First-principles data

A titanium atom occupying a boron lattice site (TiB) in cubic BAs (space group F4̄3m) (q = -1, 2S = 2, relaxed to a structure like Ti_i + adjacent vacancy) was studied in DFT-HSE06 (remark: from a small supercell, whose images affect the defect strongly), where its on-site force constant of Ti (softest direction) equals 16.6 eV/Å², its on-site force constant of Ti (intermediate direction) equals 20.4 eV/Å² and its on-site force constant of Ti (stiffest direction) equals 20.4 eV/Å².